First-principles data

With OFR2, we obtain for Bi2 Mg1 (C2/m) a DOS within ~0.2 eV of EF of 0.409 states/eV per atom.
With PBEsol, we obtain for N1 O1 Sc2(110) surface (C2/c) (film thickness 9.5 Å) a DOS within ~0.2 eV of EF of 0.384 states/eV per atom.
With PBEsol, we obtain for As1 In2 P1(110) surface (P4/mmm) (film thickness 13.9 Å) a DOS within ~0.2 eV of EF of 0.649 states/eV per atom.
Calculations on a slab model of the (111) surface of C1 La6 Sb2 (approximately 12 Å thick, indexed in the ordered unit cell, with Gd on the outermost La sites) with r2SCAN yield a DOS within ~0.2 eV of EF of 0.743 states/eV per atom, a spin polarization ratio near the Fermi energy of 23.96 % and a largest local magnetic moment (spin contribution) of 7.067 μB.